| crystal | space group | experiment | method | remark | formation energy [eV per atom] |
|---|---|---|---|---|---|
| NaAsS₂ | R3̄m | - | vdW-DF-cx | - | -0.69 |
| In₂SeS | R3m | - | MACE-MPA-0 (machine-learned potential) | - | -0.44 |
| CrNi4 | I4/m | - | r²SCAN+rVV10 | - | 0.09 |
| SrAu2In | R-3m | - | SOGGA11 | - | -0.53 |
| Ca₂Ni₃P₄ | P4̄m2 | - | DFT (LDA) | - | -0.96 |
| Na2InGaTe4 | I-42m | - | vdW-DF2 | - | -0.61 |
| V₅Sn | Cmmm | - | DFT-HSE06 | - | -0.12 |
| AgInSn | P2/m | - | optB86b-vdW | doubtful: it includes the strain energy of another functional's geometry | 0.01 |
| TaReS₃Te | P3m1 | - | r²SCAN+rVV10 | - | -0.71 |
| CdSiSb₂ | I4̄2d | - | DFT-PBEsol | - | 0.09 |
| Cd₅SeTe₄ | Imm2 | - | DFT-r2SCAN | - | -0.60 |
| Sr4PbS5 | I4/mmm | - | DFT (LDA) | - | -1.99 |
| ZrIrCoAl | F4̄3m | - | DFT (LDA) | - | -0.75 |
| Ca₂ThTe₄ | Cmmm | - | DFT-r2SCAN | - | -1.70 |
| BaInGe | C2/m | - | SevenNet-0 (machine-learned potential) | - | -0.54 |
| Hf2ZnCu | P4/mmm | - | DFT-r2SCAN | - | -0.14 |
| BaSn2Te3 | P-3m1 | - | DFT-HSE06 | - | -0.81 |
| SrNiCuSi | R3m | - | SCAN | - | -0.41 |
| CsVOBr2Cl2 | C2 | - | r²SCAN+D3(BJ)-ATM | doubtful: it includes the strain energy of another functional's geometry | -1.79 |
| SbAuNiSn | P3m1 | - | WC | - | -0.10 |
| AgAlSnSe₄ | I4̄ | - | DFT-r2SCAN | - | -0.60 |
| TaPt | Cmcm | - | DFT-HSE06 | - | -0.69 |
| Sc2Se2Te | Immm | - | DFT-HSE06 | - | -1.77 |
| LiCa₄P₃N₆ | Im3̄m | - | DFT-HSE06 | - | -0.38 |
| Rb2AgAuTe2 | P-6m2 | - | DFT-r2SCAN | - | -0.77 |
| La₂PTe | R3̄m | - | SG4 | - | -1.66 |
| Au5ZnAl2 | Cmmm | - | rSCAN | doubtful: it includes the strain energy of another functional's geometry | -0.24 |
| eta-AuSn4 | Ccce | AuSn4 (η, Aea2): formation enthalpy -38.7 kJ/mol (273 K) | DFT-PBEsol | - | -0.13 |
| Sc₂Sn | P6₃/mmc | - | DFT (LDA) | - | -0.64 |
| Mg2NbPd3 | P4/mmm | - | DFT-PBEsol | - | -0.56 |
| Sc₂GeSi₂ | P4/mbm | - | DFT-PBEsol | - | -0.67 |
| Al₇P₄Sb₃ | R3m | - | BEEF-vdW | - | -0.35 |